DFT results

compound & symmetry & system & theory & remark & result \\
\hline
Ge & Fd-3m & Bi on Ge's site at the perfect screw dislocation, Burgers vector 1/2⟨110⟩, line along ⟨110⟩, core structure: glide set, reconstructed with a double period, one defect per 16.1 Å of line & r²SCAN & this method missed its lab check in Si; the clean core has a lower form, which was corrected for & defect–dislocation binding energy at E$_{F}$ = E$_{V}$ + 0.05 eV, positive for attraction 0.38 eV; defect–dislocation binding energy at E$_{F}$ = E$_{V}$ + 0.15 eV, positive for attraction 0.42 eV \\
indium monophosphide (InP) & F$\bar{4}$3m, No. 216 & substitutional Mn on the In site at the P-core 30° Shockley partial, Burgers vector 1/6⟨112⟩, line along ⟨110⟩, glide plane (111), core structure: glide set, with its core atoms paired along the line, one defect per 16.7 Å of line & HSE06 on r²SCAN geometries & the same calculation in r2SCAN missed its lab check in Si; includes the potential of a charged line, which depends on the cell & defect–dislocation binding energy at E$_{F}$ = E$_{V}$ + 0.55 eV, positive for attraction 0.38 eV; defect–dislocation binding energy at E$_{F}$ = E$_{V}$ + 1.29 eV, positive for attraction 0.38 eV \\
elemental silicon (Si) & Fd$\bar{3}$m, No. 227 & Cd substituting for Si at the Lomer dislocation, Burgers vector 1/2⟨110⟩, line along ⟨110⟩, glide plane (001), core structure: 5/7 ring, one defect per 15.4 Å of line & dielectric-dependent r²SCAN hybrid on r²SCAN geometries & the same calculation in r2SCAN missed its lab check; the crystal between the cell's cores is strongly sheared & E$_{b}$ to the dislocation (q = -1, E$_{b}$ > 0 attractive) 1.82 eV \\
SiC & F-43m & Sc on Si's site at the Si core of the 30° Shockley partial, Burgers vector 1/6⟨112⟩, line along ⟨110⟩, glide plane (111), core structure: glide set, with its core atoms paired along the line, one defect per 12.3 Å of line & dielectric-dependent r²SCAN hybrid on r²SCAN geometries & the same calculation in r2SCAN missed its lab check in Si & defect–dislocation binding energy at midgap E$_{F}$, q = +1 at the core and q = -1 in the bulk, positive for attraction 1.67 eV \\
GaP & F-43m & Cu on Ga's site at the P core of the 30° Shockley partial, Burgers vector 1/6⟨112⟩, line along ⟨110⟩, glide plane (111), core structure: glide set, with its core atoms paired along the line, one defect per 15.4 Å of line & HSE06 on r²SCAN geometries & the same calculation in r2SCAN missed its lab check in Si; includes the potential of a charged line, which depends on the cell & defect–dislocation binding energy at E$_{F}$ = E$_{V}$ + 0.36 eV, positive for attraction 0.98 eV; defect–dislocation binding energy at E$_{F}$ = E$_{V}$ + 1.34 eV, positive for attraction 0.76 eV \\
gallium(III) antimonide (GaSb) & F$\bar{4}$3m, No. 216 & substitutional Si on the Sb site at the Ga-core 30° Shockley partial, Burgers vector 1/6⟨112⟩, line along ⟨110⟩, glide plane (111), core structure: glide set, with its core atoms paired along the line, one defect per 17.3 Å of line & HSE06 on r²SCAN geometries & the same calculation in r2SCAN missed its lab check in Si; includes the potential of a charged line, which depends on the cell; an electronic state is unsure & defect–dislocation binding energy at E$_{F}$ = E$_{V}$ + 0.1 eV, positive for attraction 0.13 eV; defect–dislocation binding energy at E$_{F}$ = E$_{V}$ + 0.69 eV, positive for attraction -0.02 eV \\